Calculated properties

HISS run on Cd₂PbS₂Te in Imm2 finished: effective mass of electrons = 0.37 m_e
LDA+U run on CoCuS₂ in P2₁/m (remark: doubtful: the gap is so narrow that the bands may be inverted) finished: effective mass of electrons = 0.44 m_e
DFT (r2SCAN) run on C₆Si₅Sn in P3m1 finished: effective mass of electrons = 0.46 m_e
r2SCAN+rVV10 run on GeMgSe₂ in P6₃mc finished: effective mass of electrons = 0.35 m_e